- C dangling bond (backed by three Si, a C adatom on the hollow site) near the interface of SiO2 on the polar faces of 4H-SiC (model 3), depth 0.4 Å from interface 1 into amorphous SiO2, 4H-SiC Si face (0001): HSE06 (remark: one site in one model; this method missed its lab check) isotropic C-13 hyperfine coupling of the atom with the most spin (charge state 0) 191.4 MHz